Sr3Al (P4/mmm) by r²SCAN -> basal-plane resistivity due to electron-phonon scattering at room temperature 37.42 μΩ-cm, phonon-induced electrical resistivity in the c direction at room temperature 25.41 μΩ-cm, total EPC strength λ 0.329, electron mean free path (EMFP) at room temperature 7.758 nm